First-principles data

crystal	symmetry	theory	atomic volume [Å³/atom]
As4Eu3Pd4	Pmmm	r2SCAN	20.8
Ba2NdO6Ru	C2/m	r2SCAN	15.4